Simulation summary

According to r²SCAN, Bi3O5 (No. 12) has a ρ_calc of 9.04 g/cm^3, an energy above the lowest-energy combination of other phases of 70 meV atom⁻¹, an E_coh of 3.76 eV atom⁻¹ and a N(E_F) of 0.10 per eV per atom.
According to r²SCAN, Fe5B2 (No. 15) has a ρ_calc of 7.31 g/cm^3, an energy above the lowest-energy combination of other phases of 63 meV atom⁻¹, an E_coh of 5.25 eV atom⁻¹ and a N(E_F) of 0.46 per eV per atom.
At the r²SCAN+rVV10 level, CuTi4Se8 (No. 216) shows a ρ_calc of 5.29 g/cm^3, an energy above the lowest-energy combination of other phases of 7 meV atom⁻¹, an E_coh of 4.69 eV atom⁻¹ and a N(E_F) of 0.51 per eV per atom.
At the r²SCAN level, Ca2FeO3Cl (P4/nmm) shows a ρ_calc of 3.63 g/cm^3, an energy above the lowest-energy combination of other phases of 3 meV atom⁻¹ and an E_coh of 5.27 eV atom⁻¹.
In the lab, Li3NbS4 (rock salt) shows a density of 2.92 g/cm³ (powder, mechanochemically prepared, may contain amorphous phase, gas pycnometry). According to r²SCAN, Li3NbS4 (No. 215) has a ρ_calc of 1.80 g/cm^3, an energy above the lowest-energy combination of other phases of 50 meV atom⁻¹ and an E_coh of 4.18 eV atom⁻¹.
As measured, LiMgBN2 (tetragonal) has a density of 1.81 g/cm³ (X-ray density). At the r²SCAN level, LiMgBN2 (No. 119) shows a ρ_calc of 1.85 g/cm^3, an energy above the lowest-energy combination of other phases of -22 meV atom⁻¹ and an E_coh of 4.89 eV atom⁻¹.
At the r²SCAN+rVV10 level, TiTc2Sb (No. 225) shows a ρ_calc of 9.79 g/cm^3, an energy above the lowest-energy combination of other phases of -70 meV atom⁻¹, an E_coh of 5.68 eV atom⁻¹ and a N(E_F) of 0.50 per eV per atom.
At the r²SCAN level, MnFe6Si (No. 65) shows a ρ_calc of 7.47 g/cm^3, an energy above the lowest-energy combination of other phases of 84 meV atom⁻¹, an E_coh of 4.54 eV atom⁻¹ and a N(E_F) of 0.53 per eV per atom.
At the r²SCAN level, YHfZr2N4 (No. 160) shows a ρ_calc of 8.43 g/cm^3, an energy above the lowest-energy combination of other phases of 25 meV atom⁻¹, an E_coh of 7.09 eV atom⁻¹ and a N(E_F) of 0.28 per eV per atom.
According to r²SCAN, SrCa3O4 (No. 221) has a ρ_calc of 3.83 g/cm^3, an energy above the lowest-energy combination of other phases of 45 meV atom⁻¹ and an E_coh of 5.54 eV atom⁻¹.
According to r²SCAN, Zr5Sb3S (No. 193) has a ρ_calc of 7.51 g/cm^3, an energy above the lowest-energy combination of other phases of -6 meV atom⁻¹, an E_coh of 5.40 eV atom⁻¹ and a N(E_F) of 0.51 per eV per atom.
When ZnGa2O4 (Fd-3m) is measured, the density is 6.08 g/cm³ (spinel, X-ray density). According to r²SCAN, spinel ZnGa2O4 (No. 227) has a ρ_calc of 6.15 g/cm^3, an energy above the lowest-energy combination of other phases of -56 meV atom⁻¹ and an E_coh of 4.62 eV atom⁻¹.
At the r²SCAN level, YZr2N3 (No. 139) shows a ρ_calc of 6.77 g/cm^3, an energy above the lowest-energy combination of other phases of 46 meV atom⁻¹, an E_coh of 6.90 eV atom⁻¹ and a N(E_F) of 0.25 per eV per atom.
According to r²SCAN, Sc5ZrN6 (C2/m) has a ρ_calc of 4.83 g/cm^3, an energy above the lowest-energy combination of other phases of -8 meV atom⁻¹, an E_coh of 6.73 eV atom⁻¹ and a N(E_F) of 0.13 per eV per atom.
At the r²SCAN+rVV10 level, BaSrMgAs2 (No. 36) shows a ρ_calc of 4.40 g/cm^3, an energy above the lowest-energy combination of other phases of -23 meV atom⁻¹ and an E_coh of 3.72 eV atom⁻¹.
At the r²SCAN+U level, CrVMoO7 (No. 2) shows a ρ_calc of 3.70 g/cm^3 and an energy above the lowest-energy combination of other phases of 5 meV atom⁻¹.
According to r²SCAN, Ag2MgGeO4 (No. 82) has a ρ_calc of 5.70 g/cm^3, an energy above the lowest-energy combination of other phases of 42 meV atom⁻¹ and an E_coh of 4.32 eV atom⁻¹.
According to r²SCAN, MgAl2GeN4 (No. 121) has a ρ_calc of 3.89 g/cm^3, an energy above the lowest-energy combination of other phases of 37 meV atom⁻¹ and an E_coh of 5.13 eV atom⁻¹.
At the r²SCAN+rVV10 level, Sb3O4Cl (No. 13) shows a ρ_calc of 5.42 g/cm^3, an energy above the lowest-energy combination of other phases of 0 meV atom⁻¹ and an E_coh of 4.06 eV atom⁻¹.
According to r²SCAN+rVV10, Bi3InTe4 (No. 166) has a ρ_calc of 7.77 g/cm^3, an energy above the lowest-energy combination of other phases of 32 meV atom⁻¹, an E_coh of 2.79 eV atom⁻¹ and a N(E_F) of 0.55 per eV per atom.
At the r²SCAN level, ReNi (No. 123) shows a ρ_calc of 16.17 g/cm^3, an energy above the lowest-energy combination of other phases of 176 meV atom⁻¹, an E_coh of 6.00 eV atom⁻¹ and a N(E_F) of 1.10 per eV per atom.
At the r²SCAN level, BaLa2PdO5 (No. 127) shows a ρ_calc of 7.09 g/cm^3, an energy above the lowest-energy combination of other phases of -27 meV atom⁻¹ and an E_coh of 6.03 eV atom⁻¹.
Experimentally, CdP2 (Pna21) has a density of 4.19 g/cm³ (α, single crystal, directly measured density). According to r²SCAN+rVV10, orthorhombic CdP2 has a ρ_calc of 4.18 g/cm^3, an energy above the lowest-energy combination of other phases of -29 meV atom⁻¹ and an E_coh of 2.98 eV atom⁻¹.
At the r²SCAN+rVV10 level, Zn4TeSe3 (No. 215) shows a ρ_calc of 5.46 g/cm^3, an energy above the lowest-energy combination of other phases of 20 meV atom⁻¹ and an E_coh of 2.90 eV atom⁻¹.
According to r²SCAN, Ti2Nb5 (C2/m) has a ρ_calc of 7.49 g/cm^3, an energy above the lowest-energy combination of other phases of 27 meV atom⁻¹, an E_coh of 5.91 eV atom⁻¹ and a N(E_F) of 1.53 per eV per atom.
According to r²SCAN, Hf3B3C (Cmcm) has a ρ_calc of 11.89 g/cm^3, an energy above the lowest-energy combination of other phases of 37 meV atom⁻¹, an E_coh of 7.48 eV atom⁻¹ and a N(E_F) of 0.25 per eV per atom.
Experiment gives ZnSb (Pbca) a density of 6.33 g/cm³ (300 K). According to r²SCAN, CdSb-type ZnSb has a ρ_calc of 6.36 g/cm^3, an energy above the lowest-energy combination of other phases of 1 meV atom⁻¹ and an E_coh of 2.08 eV atom⁻¹.
According to r²SCAN, Zn3In2Te6 (R3) has a ρ_calc of 5.57 g/cm^3, an energy above the lowest-energy combination of other phases of 19 meV atom⁻¹ and an E_coh of 2.59 eV atom⁻¹.
In experiments on Bi (R-3m), the density is 9.78 g/cm³ (printed as specific gravity). At the r²SCAN+D4 level, rhombohedral Bi (No. 166) shows a ρ_calc of 9.66 g/cm^3, an energy above the lowest-energy combination of other phases of 0 meV atom⁻¹ and a N(E_F) of 0.08 per eV per atom.
At the r²SCAN level, LuBi3O6 (No. 148) shows a ρ_calc of 9.23 g/cm^3, an energy above the lowest-energy combination of other phases of 38 meV atom⁻¹ and an E_coh of 4.71 eV atom⁻¹.
At the r²SCAN+rVV10 level, HgCd7Te8 (No. 216) shows a ρ_calc of 6.02 g/cm^3, an energy above the lowest-energy combination of other phases of 2 meV atom⁻¹ and an E_coh of 2.35 eV atom⁻¹.
In experiments on V2O3 (R-3c), the density is 4.82 g/cm³ (rhombohedral) and the cohesive energy is 6.21 eV per atom (heats of formation). At the r²SCAN level, corundum-type V2O3 shows a ρ_calc of 5.02 g/cm^3, an energy above the lowest-energy combination of other phases of -38 meV atom⁻¹ and an E_coh of 6.23 eV atom⁻¹.